At the DFT (r2SCAN) level, KCu2VS4 (space group Ama2) shows a volumetric mass density of 3.24 g/cc, an E_compound − E_competing phases of -4 meV atom⁻¹ and a cohesive energy per atom of 4.11 eV atom⁻¹. According to r2SCAN+rVV10, Cu2MgSiSeS3 (space group Cm) has a volumetric mass density of 3.85 g/cc, an E_compound − E_competing phases of 19 meV atom⁻¹ and a cohesive energy per atom of 4.13 eV atom⁻¹. At the r2SCAN+rVV10 level, Tb5ThAs6 (space group No. 12) shows a volumetric mass density of 8.19 g/cc, an E_compound − E_competing phases of -8 meV atom⁻¹ and an electronic DOS g(E_F) of 0.17 per eV per atom. As measured, KCaCl3 (chlorocalcite, Pnma) has a density of 2.155 g/cm³ (calculated from unit cell, X-ray). At the r2SCAN+rVV10 level, KCaCl3 (space group Pm-3m) shows a volumetric mass density of 2.05 g/cc, an E_compound − E_competing phases of 67 meV atom⁻¹ and a cohesive energy per atom of 3.98 eV atom⁻¹. According to DFT (r2SCAN), Mn6C (space group No. 63) has a volumetric mass density of 6.61 g/cc, an E_compound − E_competing phases of 78 meV atom⁻¹, a cohesive energy per atom of 3.83 eV atom⁻¹ and an electronic DOS g(E_F) of 0.48 per eV per atom. According to DFT (r2SCAN), LiIrSn4 (space group No. 140) has a volumetric mass density of 8.96 g/cc, an E_compound − E_competing phases of -23 meV atom⁻¹, a cohesive energy per atom of 3.91 eV atom⁻¹ and an electronic DOS g(E_F) of 0.20 per eV per atom. At the DFT (r2SCAN) level, ZnGa2GeAs4 (space group No. 121) shows a volumetric mass density of 5.29 g/cc, an E_compound − E_competing phases of 1 meV atom⁻¹ and a cohesive energy per atom of 3.15 eV atom⁻¹. According to DFT (r2SCAN), Ru3Al2Ge4 (space group No. 63) has a volumetric mass density of 7.91 g/cc, an E_compound − E_competing phases of 110 meV atom⁻¹, a cohesive energy per atom of 4.95 eV atom⁻¹ and an electronic DOS g(E_F) of 0.36 per eV per atom.